{"formula": "PdGeF6", "sg": "P-31c", "xc": "DFT (r2SCAN)", "average spin moment per Pd atom including induced moments [μB]": 2}
{"formula": "CePuN2", "sg": "R-3m", "xc": "DFT (r2SCAN)", "density of states at the Fermi level with spin-orbit coupling [per eV per atom]": 0.87}